## Ga4SeS3, sheet
DFT-PBEsol results
remark: doubtful
orientationally averaged effective hole mass (harmonic average): 2.924 mₑ

## beta-zinc pyrovanadate
PW91 results
remark: doubtful: it includes the strain energy of another functional's geometry
E_f: -2.1 eV/atom

## molybdomenite (lead selenite)
DFT (LDA) results
remark: without LO-TO splitting
ω_max(Γ): 755 1/cm

## Fe9CoPd2 (P4/mmm)
DFT (LDA) results
magnetic moment: 2.1 μ_B/atom

## SnWO5 (I4mm, No. 107)
DFT (r2SCAN) results
conduction-band effective mass: 1.34 mₑ

## NiFe9 (P-6m2, No. 187)
DFT (r2SCAN) results
magnetic moment: 2.5 μ_B/atom
lab value: Fe0.9Ni0.1 (alloy, Im-3m): saturation moment per atom 2.26 μB

## La2ScAlO6 (P4/mmm, No. 123), under 8 GPa
DFT (r2SCAN) results
orientationally averaged effective hole mass (harmonic average): 0.750 mₑ

## Ti2CSi (Pmmn, No. 59)
DFT (r2SCAN) results
DOS near EF (about ±0.2 eV): 0.343 states/eV per atom

## TaW (Cmmm, No. 65)
PET-OMAD-S (machine-learned potential) results
cell volume per atom: 17 Å³ per atom

## Cr3CAs (Cmcm)
DFT-PBE results
a-axis length: 2.957 angstrom
cell parameter along the b axis: 10.25 angstrom
unit-cell edge length c: 7.483 angstrom

## PtPdNi2Si4 (Pm), +2% biaxial strain in the (001) plane
DFT-PBEsol results
DOS near EF (about ±0.2 eV): 0.275 states/eV per atom

## cadmium selenide (P63/mmc, No. 194), keeping the CdS lattice
PET-OMAD-S (machine-learned potential) results
VRH shear modulus G: 22.79 GPa
aggregate Young's modulus Y (VRH): 64.30 GPa
elastic modulus C11: 140.8 GPa
elastic modulus C12: 102.4 GPa
elastic modulus C13: 108.2 GPa
elastic modulus C33: 170.6 GPa
lab value: unstrained CdSe (P63mc): shear modulus 15.3 GPa, Young's modulus 41 GPa (polycrystal, 298 K)